First-principles data

Q: What does PET-OMat-S (machine-learned potential) give for FeNiPt2 in No. 123 (remark: doubtful: the cell and its end members may not have kept one structure)?
A: The formation energy referenced to the Pm-3m phases of FeNi3 and FePt3 is -44.78 meV/atom.